Calculated properties

HSE06 predicts that the CaTa2O6 (100) surface (P4_2/mnm, tetragonal) (thickness t = 9.8 Å) has a calculated bandgap energy of 4.39 eV. As measured, bulk CaTa2O6 (phase not stated) has a band gap of 4.0 eV.

LDA gives zinc on the gallium site (next to 1 In and 3 Se) in ordered In0.25Ga0.75Se0.75S0.25 (P3m1, trigonal) (1 of 12 replaced) (remark: doubtful: it includes the strain energy of another functional's geometry) an energy of substitution of 0.57 eV.

SevenNet-l3i5 (machine-learned potential) gives the (110) surface of PtSn4 (Ccce) (11.2 Å film) a surface energy σ of 0.44 J m⁻².

MACE-MPA-0 (machine-learned potential) gives Fe2CoNi (I-4m2, tetragonal) a c44 of 112.5 GPa and a Voigt-Reuss-Hill Poisson ratio ν_VRH of 0.389.